Simulation summary

rev-vdW-DF2 run on WVSeTe3 (P3m1, No. 156), lattice fixed to that of WMoSeTe3 finished: average nearest-neighbour interatomic distance = 2.649 Å, average distance from the V site to its 6 nearest neighbors = 2.607 Å
r2SCAN run on Hf2ZrS2Se4, 2D sheet (remark: doubtful) finished: electron effective mass = 0.44 m_e